[r2SCAN with spin–orbit coupling] BaCaAg2P2 (space group No. 164) (remark: The undoped crystal's own electrons and holes change the coefficient by 10 μV/K or more up to 10¹⁹ per cm³ at 600 K and up to 10¹⁹ at 900 K, and the second set's often at heavier doping and lower temperature too. Those values hang on the gap, and on giving electrons and holes the same relaxation time. r2SCAN usually makes a gap too narrow. HSE06 gives these bands a gap of 0.56 eV): intrinsic thermopower at 300 K with a scattering rate proportional to the density of states = 421 uV/K, intrinsic thermopower at 600 K with a scattering rate proportional to the density of states = 247 uV/K, intrinsic thermopower at 900 K with a scattering rate proportional to the density of states = 185 uV/K
[r2SCAN with spin–orbit coupling] Ni3Ga7 (space group No. 229) (remark: The undoped crystal's own electrons and holes change the coefficient by 10 μV/K or more up to 10²¹ per cm³ at 300 K, up to 10²¹ at 600 K and up to 10²¹ at 900 K, and the second set's often at heavier doping and lower temperature too. Those values, of which some even have their sign reversed, hang on the overlap, and on giving electrons and holes the same relaxation time. HSE06 gives these bands no gap): intrinsic thermopower at 300 K with a scattering rate proportional to the density of states = -16 uV/K, intrinsic thermopower at 600 K with a scattering rate proportional to the density of states = -30 uV/K, intrinsic thermopower at 900 K with a scattering rate proportional to the density of states = -41 uV/K
[HSE06 with spin–orbit coupling] Ga3PTe3 (space group Cm): intrinsic thermopower at 300 K with a scattering rate proportional to the density of states = -613 uV/K, intrinsic thermopower at 600 K with a scattering rate proportional to the density of states = -308 uV/K, intrinsic thermopower at 900 K with a scattering rate proportional to the density of states = -207 uV/K
[r2SCAN with spin–orbit coupling] MgCdTeSe (space group No. 160): intrinsic thermopower at 900 K with a scattering rate proportional to the density of states = -709 uV/K
[r2SCAN with spin–orbit coupling] DyCuPb (space group No. 186) (remark: The undoped crystal's own electrons and holes change the coefficient by 10 μV/K or more up to 10²⁰ per cm³ at 300 K, up to 10²⁰ at 600 K and up to 10²¹ at 900 K, and the second set's often at heavier doping and lower temperature too. Those values, of which some even have their sign reversed, hang on the overlap, and on giving electrons and holes the same relaxation time. r2SCAN can close a real gap. In the DFT code and without spin-orbit coupling, HSE06 gives these bands no gap): intrinsic thermopower at 300 K with a scattering rate proportional to the density of states = 6 uV/K, intrinsic thermopower at 600 K with a scattering rate proportional to the density of states = 19 uV/K, intrinsic thermopower at 900 K with a scattering rate proportional to the density of states = 23 uV/K
[HSE06 with spin–orbit coupling] CuInZrSe2S (space group No. 63): intrinsic thermopower at 600 K with a scattering rate proportional to the density of states = 525 uV/K, intrinsic thermopower at 900 K with a scattering rate proportional to the density of states = 336 uV/K
[HSE06 with spin–orbit coupling] Ag2SnSe2S (space group No. 36): intrinsic thermopower at 600 K with a scattering rate proportional to the density of states = -630 uV/K, intrinsic thermopower at 900 K with a scattering rate proportional to the density of states = -404 uV/K
[HSE06 with spin–orbit coupling] RhIn3 (space group No. 136): intrinsic thermopower at 300 K with a scattering rate proportional to the density of states = -8 uV/K, intrinsic thermopower at 600 K with a scattering rate proportional to the density of states = -15 uV/K, intrinsic thermopower at 900 K with a scattering rate proportional to the density of states = -18 uV/K
[r2SCAN with spin–orbit coupling] NaNbSe2 (space group No. 194) (remark: The undoped crystal's own electrons and holes change the coefficient by 10 μV/K or more up to 10¹⁸ per cm³ at 600 K and up to 10¹⁹ at 900 K, and the second set's often at heavier doping and lower temperature too. Those values, of which some even have their sign reversed, hang on the gap, and on giving electrons and holes the same relaxation time. r2SCAN usually makes a gap too narrow. HSE06 gives these bands a gap of 0.97 eV): intrinsic thermopower at 600 K with a scattering rate proportional to the density of states = 368 uV/K, intrinsic thermopower at 900 K with a scattering rate proportional to the density of states = 213 uV/K
[HSE06 with spin–orbit coupling] Ba5Bi2O2 (space group C2/m): intrinsic thermopower at 600 K with a scattering rate proportional to the density of states = -548 uV/K, intrinsic thermopower at 900 K with a scattering rate proportional to the density of states = -446 uV/K
[r2SCAN with spin–orbit coupling] rutile platinum(IV) oxide (remark: The undoped crystal's own electrons and holes change the coefficient by 10 μV/K or more up to 10²¹ per cm³ at 300 K, up to 10²¹ at 600 K and up to 10²¹ at 900 K, and the second set's often at heavier doping and lower temperature too. Those values, of which some even have their sign reversed, hang on the overlap, and on giving electrons and holes the same relaxation time. r2SCAN can close a real gap. HSE06 gives these bands a gap of 0.74 eV): intrinsic thermopower at 300 K with a scattering rate proportional to the density of states = 10 uV/K, intrinsic thermopower at 600 K with a scattering rate proportional to the density of states = -23 uV/K, intrinsic thermopower at 900 K with a scattering rate proportional to the density of states = -61 uV/K
[r2SCAN with spin–orbit coupling] SrSn4Te5 (space group Immm) (remark: The undoped crystal's own electrons and holes change the coefficient by 10 μV/K or more up to 10¹⁸ per cm³ at 600 K and up to 10¹⁹ at 900 K, and the second set's often at heavier doping and lower temperature too. Those values hang on the gap, and on giving electrons and holes the same relaxation time. r2SCAN usually makes a gap too narrow. HSE06 gives these bands a gap of 0.48 eV): intrinsic thermopower at 300 K with a scattering rate proportional to the density of states = 324 uV/K, intrinsic thermopower at 600 K with a scattering rate proportional to the density of states = 199 uV/K, intrinsic thermopower at 900 K with a scattering rate proportional to the density of states = 123 uV/K
[HSE06 with spin–orbit coupling] AgGa3As2Se2 (space group No. 115): intrinsic thermopower at 600 K with a scattering rate proportional to the density of states = -734 uV/K, intrinsic thermopower at 900 K with a scattering rate proportional to the density of states = -478 uV/K
[r2SCAN with spin–orbit coupling] B-vanadium(V) oxide: intrinsic thermopower at 900 K with a scattering rate proportional to the density of states = -442 uV/K
[HSE06 with spin–orbit coupling] Sr5Bi2O2 (space group No. 123): intrinsic thermopower at 300 K with a scattering rate proportional to the density of states = 381 uV/K, intrinsic thermopower at 600 K with a scattering rate proportional to the density of states = 112 uV/K, intrinsic thermopower at 900 K with a scattering rate proportional to the density of states = 18 uV/K
[HSE06 with spin–orbit coupling] Cu4In3AlSe8 (space group P1): intrinsic thermopower at 600 K with a scattering rate proportional to the density of states = -837 uV/K, intrinsic thermopower at 900 K with a scattering rate proportional to the density of states = -547 uV/K
[r2SCAN with spin–orbit coupling] YScN2 (space group No. 166) (remark: The undoped crystal's own electrons and holes change the coefficient by 10 μV/K or more up to 10¹⁹ per cm³ at 600 K and up to 10¹⁹ at 900 K, and the second set's often at heavier doping and lower temperature too. Those values, of which some even have their sign reversed, hang on the gap, and on giving electrons and holes the same relaxation time. r2SCAN usually makes a gap too narrow. HSE06 gives these bands a gap of 0.94 eV): intrinsic thermopower at 300 K with a scattering rate proportional to the density of states = -329 uV/K, intrinsic thermopower at 600 K with a scattering rate proportional to the density of states = -254 uV/K, intrinsic thermopower at 900 K with a scattering rate proportional to the density of states = -202 uV/K
[r2SCAN with spin–orbit coupling] K2CuVSe4 (space group No. 70) (remark: The undoped crystal's own electrons and holes change the coefficient by 10 μV/K or more up to 10¹⁸ per cm³ at 900 K, and the second set's often at heavier doping and lower temperature too. Those values hang on the gap, and on giving electrons and holes the same relaxation time. r2SCAN usually makes a gap too narrow. HSE06 gives these bands a gap of 1.89 eV): intrinsic thermopower at 600 K with a scattering rate proportional to the density of states = 436 uV/K, intrinsic thermopower at 900 K with a scattering rate proportional to the density of states = 350 uV/K
[r2SCAN with spin–orbit coupling] In2Ga3As3S3 (space group Pmm2): intrinsic thermopower at 900 K with a scattering rate proportional to the density of states = -682 uV/K
[HSE06 with spin–orbit coupling] iridarsenite (iridium diarsenide): intrinsic thermopower at 600 K with a scattering rate proportional to the density of states = 801 uV/K, intrinsic thermopower at 900 K with a scattering rate proportional to the density of states = 499 uV/K
[r2SCAN with spin–orbit coupling] Tl2HgSnSe4 (space group No. 121) (remark: The undoped crystal's own electrons and holes change the coefficient by 10 μV/K or more up to 10¹⁹ per cm³ at 900 K, and the second set's often at heavier doping and lower temperature too. Those values hang on the gap, and on giving electrons and holes the same relaxation time. r2SCAN usually makes a gap too narrow. HSE06 gives these bands a gap of 0.91 eV): intrinsic thermopower at 600 K with a scattering rate proportional to the density of states = 224 uV/K, intrinsic thermopower at 900 K with a scattering rate proportional to the density of states = 144 uV/K
[HSE06 with spin–orbit coupling] half-Heusler ScRhTe: intrinsic thermopower at 600 K with a scattering rate proportional to the density of states = 663 uV/K, intrinsic thermopower at 900 K with a scattering rate proportional to the density of states = 450 uV/K
[HSE06 with spin–orbit coupling] BaAg2GeSe4 (space group No. 23): intrinsic thermopower at 600 K with a scattering rate proportional to the density of states = 194 uV/K, intrinsic thermopower at 900 K with a scattering rate proportional to the density of states = 155 uV/K
[r2SCAN with spin–orbit coupling] ZnSnP14 (space group No. 62) (remark: The undoped crystal's own electrons and holes change the coefficient by 10 μV/K or more up to 10¹⁸ per cm³ at 900 K, and the second set's often at heavier doping and lower temperature too. Those values hang on the gap, and on giving electrons and holes the same relaxation time. r2SCAN usually makes a gap too narrow. In the DFT code and without spin-orbit coupling, HSE06 gives these bands a gap of 1.88 eV): intrinsic thermopower at 900 K with a scattering rate proportional to the density of states = -383 uV/K
[r2SCAN with spin–orbit coupling] La6BO6N3 (space group No. 63) (remark: The undoped crystal's own electrons and holes change the coefficient by 10 μV/K or more up to 10¹⁸ per cm³ at 900 K, and the second set's often at heavier doping and lower temperature too. Those values hang on the gap, and on giving electrons and holes the same relaxation time. r2SCAN usually makes a gap too narrow. HSE06 gives these bands a gap of 2.02 eV): intrinsic thermopower at 900 K with a scattering rate proportional to the density of states = -777 uV/K
[r2SCAN with spin–orbit coupling] CdSiSb2 (space group No. 122) (remark: The undoped crystal's own electrons and holes change the coefficient by 10 μV/K or more up to 10¹⁹ per cm³ at 900 K, and the second set's often at heavier doping and lower temperature too. Those values hang on the gap, and on giving electrons and holes the same relaxation time. r2SCAN usually makes a gap too narrow. HSE06 gives these bands a gap of 0.84 eV): intrinsic thermopower at 300 K with a scattering rate proportional to the density of states = -838 uV/K, intrinsic thermopower at 600 K with a scattering rate proportional to the density of states = -425 uV/K, intrinsic thermopower at 900 K with a scattering rate proportional to the density of states = -271 uV/K
[r2SCAN with spin–orbit coupling] erniggliite (Tl2SnAs2S6) (remark: The undoped crystal's own electrons and holes change the coefficient by 10 μV/K or more up to 10¹⁸ per cm³ at 900 K, and the second set's often at heavier doping and lower temperature too. Those values hang on the gap, and on giving electrons and holes the same relaxation time. r2SCAN usually makes a gap too narrow. HSE06 gives these bands a gap of 1.64 eV): intrinsic thermopower at 900 K with a scattering rate proportional to the density of states = -662 uV/K
[HSE06 with spin–orbit coupling] BaSrAuSb (space group No. 216): intrinsic thermopower at 600 K with a scattering rate proportional to the density of states = -271 uV/K, intrinsic thermopower at 900 K with a scattering rate proportional to the density of states = -142 uV/K
[HSE06 with spin–orbit coupling] CuSnAsS4 (space group No. 74): intrinsic thermopower at 600 K with a scattering rate proportional to the density of states = -515 uV/K, intrinsic thermopower at 900 K with a scattering rate proportional to the density of states = -351 uV/K
[r2SCAN with spin–orbit coupling] BaCuScTe3 (space group Cmcm) (remark: The undoped crystal's own electrons and holes change the coefficient by 10 μV/K or more up to 10¹⁹ per cm³ at 600 K and up to 10¹⁹ at 900 K, and the second set's often at heavier doping and lower temperature too. Those values hang on the gap, and on giving electrons and holes the same relaxation time. r2SCAN usually makes a gap too narrow. HSE06 gives these bands a gap of 0.60 eV): intrinsic thermopower at 300 K with a scattering rate proportional to the density of states = 333 uV/K, intrinsic thermopower at 600 K with a scattering rate proportional to the density of states = 162 uV/K, intrinsic thermopower at 900 K with a scattering rate proportional to the density of states = 102 uV/K
[r2SCAN with spin–orbit coupling] AgGaTeS (space group Cc) (remark: The undoped crystal's own electrons and holes change the coefficient by 10 μV/K or more up to 10¹⁸ per cm³ at 900 K, and the second set's often at heavier doping and lower temperature too. Those values hang on the gap, and on giving electrons and holes the same relaxation time. r2SCAN usually makes a gap too narrow. HSE06 gives these bands a gap of 1.58 eV): intrinsic thermopower at 600 K with a scattering rate proportional to the density of states = -883 uV/K, intrinsic thermopower at 900 K with a scattering rate proportional to the density of states = -594 uV/K
[HSE06 with spin–orbit coupling] SrP3 (space group No. 12): intrinsic thermopower at 300 K with a scattering rate proportional to the density of states = -441 uV/K, intrinsic thermopower at 600 K with a scattering rate proportional to the density of states = -250 uV/K, intrinsic thermopower at 900 K with a scattering rate proportional to the density of states = -178 uV/K